Calculated properties

## RhPd3 [Pm-3m], neutral palladium vacancy, calculated in a cell of 32 atoms
GGA-PBEsol results
density of states within about 0.4 eV of the Fermi energy: 1.631 states/eV per atom

## V4AgTe8 [I-4m2], neutral interstitial vanadium, 26-atom host supercell, chemical potentials taken from the elemental phases
GGA-PBEsol results
formation energy E_f: 1.08 eV

## SrCo3B2 [P6/mmm]
SG4 results
density of states within about 0.4 eV of the Fermi energy: 0.532 states/eV per atom

## BaLaMnNbO6 [P1]
PBEsol+U results
remark: not the ground state
maximum site-projected spin moment: 4.593 μB

## SrMg2Au4Al [R-3m], neutral interstitial aluminum, 32-atom host supercell, chemical potentials taken from the elemental phases
vdW-DF-C09 results
remark: doubtful: it includes the strain energy of another functional's geometry
formation energy E_f: 0.36 eV

## (010)-oriented Sc4HfN5 surface [Immm], slab thickness = 6.7 Å
HSE results
computed E_g: 0.00 eV

## BaHfAs2 [P63/mmc], (11-20) surface, 10.0 Å film
r²SCAN results
electron work function: 3.24 eV

## MgZn2Te3 [C2221]
HSE results
computed lowest direct band-gap energy E_dir: 2.439 eV

## Ba6PdAu2Ag [R3], neutral palladium-on-gold antisite defect (7-fold site), calculated in a cell of 30 atoms
vdW-DF2 results
density of states within about 0.4 eV of the Fermi energy: 0.603 states/eV per atom

## MgCu2Zn4 [I4/mmm], manganese dopant on a magnesium site, 1/4 substitution
r²SCAN+rVV10 results
substitutional energy: 0.06 eV

## L12 Ni3Fe, zinc dopant on an iron site, 1/8 substitution
r²SCAN results
substitutional energy: -0.11 eV

## TiMnO4 [P21/c], neutral Ti vacancy, 36-atom cell
vdW-DF-C09 results
computed E_LUMO − E_HOMO: 0.000 eV